Computed values

Calculations on Heusler ZrCu₂In (under 4 GPa pressure) with GGA-PBEsol yield a K0 of 151 GPa.